Computed values

When a nitrogen–nitrogen defect pair (N_B–N_B) in hexagonal boron nitride (at the measured lattice, charge 0, atom: N with 3 N at 1.46 to 1.52 Å, part of the defect) is calculated with r²SCAN ΔSCF (remark: such values missed their lab check), the ΔE_B(N 1s) relative to the perfect crystal is 3.53 eV, the initial-state contribution to the N 1s core-level shift relative to the perfect crystal is 3.92 eV and the final-state contribution to the N 1s core-level shift relative to the perfect crystal is -0.39 eV. We ran r²SCAN+rVV10//rev-vdW-DF2 on Si₂H₆* dissociation to 2 SiH₃* on Mo(321) pre-covered with 6.3 Br atoms/nm² (simulation cell of 1.11 nm² in the surface plane) (remark: the same calculation in rev-vdW-DF2 missed its lab check on clean surfaces' barriers; the layer rearranges into a higher form than its reference, and a lower one may exist; the barrier may be far too high, as the path may not begin at the reactant's lowest pose; only an estimate, as no saddle converged) and found that its E_a of the reverse step, with the products adsorbed apart as the reference is 3.36 eV. We ran r²SCAN+rVV10 on an unsupported (112) nanosheet comprising 8 cationic layers of t-Hf₀.₅Zr₀.₅O₂ (P42/nmc) (indices in the a, b, c = 3.6, 3.6, 5.2 Å setting, Hf/Zr alternating plane by plane, after adsorption of 5 H₂O per side per 37 Å² cell) (remark: not checked against measurements; it may have no barrier to the lower form; some molecules are loosely bound and turn easily; sensitive to the arrangement of H; only metastable) and found that its mean bond length of OH with 3 nearest-neighbour cations at the face of lower vacuum energy is 2.32 angstrom, its average net Bader charge of OH with 3 cation neighbors at the lower-vacuum-level surface is -0.70 e, its mean Bader charge of H2O bound to no cations (at the face with the lower vacuum level) is 0.00 e, its mean bond distance of H₂O attached to 1 cation on the side with the lower vacuum level is 2.43 angstrom and its average H₂O Bader charge on the termination with the lower vacuum level (species bound to 1 cation) is -0.02 e. When an O atom (bonded to 4 Zn; 2.93 Å from the defect) at interstitial H (charge -1; as a hydroxyl; nearest metals Zn at 2.4 Å, Zn at 2.5 Å, Zn at 2.5 Å, Zn at 2.8 Å and Zn at 3.1 Å) in a-GaZnO (Ga:Zn = 1:5) is calculated with r²SCAN (remark: not checked against measurements; a learned potential made the glass; it may ionize in a larger cell; metals trap two of the electrons, and in HSE06 such forms are almost never as stable as charge +1; without the cell's charged background, about 0.2 eV higher per unit of positive charge; with the core hole its sign may differ), the initial-state oxygen 1s core-electron binding energy minus its mean value in the film without defects is 0.44 eV and the initial-state O 1s core-level shift (CLS) from the same atom's binding energy in the pristine structure is -0.23 eV.